Calculations on ordered BeI0.25Br1.5Cl0.25 in Pm, monoclinic (2 + 2 superlattice) with DFT-LDA (remark: doubtful: it includes the strain energy of another functional's geometry) yield an enthalpy of formation of -1.28 eV atom⁻¹.

Calculations on a two-dimensional (2D) nanosheet of molybdenum(IV) telluride with DFT-LDA yield an enthalpy of formation of -0.19 eV atom⁻¹.

Calculations on ordered LuAuSn0.5Ge0.5 in P3m1, trigonal (2 + 2 superlattice) with rev-vdW-DF2 yield an enthalpy of formation of -0.74 eV atom⁻¹.

Calculations on a two-dimensional (2D) nanosheet of cobalt dichloride with rev-vdW-DF2 yield an enthalpy of formation of -0.63 eV atom⁻¹.

Calculations on Ag4TiS4 in I-42m, tetragonal with DFT (PBE) (remark: doubtful: it includes the strain energy of another functional's geometry) yield an enthalpy of formation of -0.46 eV atom⁻¹.

With PET-MAD-S 1.6+D3(BJ) (machine-learned potential), we obtain for a two-dimensional (2D) nanosheet of zirconium(IV) sulfide an enthalpy of formation of -1.81 eV atom⁻¹.

With SCAN, we obtain for ordered AlAs0.5P0.5 in P4/mmm, tetragonal (1 + 1 superlattice) (remark: doubtful: it includes the strain energy of another functional's geometry) an enthalpy of formation of -0.30 eV atom⁻¹.

Calculations on CsSnBr2Cl in P4/mmm, tetragonal with DFT (PBEsol) yield an enthalpy of formation of -1.40 eV atom⁻¹.